| crystal | symmetry | method | mean Ag–neighbor distance (5 nearest neighbors) [Å] | mean Li–neighbor distance (5 nearest neighbors) [Å] |
|---|---|---|---|---|
| Sr2Li3AgAl2Se8 | P2 | GGA-PBEsol | 2.804 | 2.840 |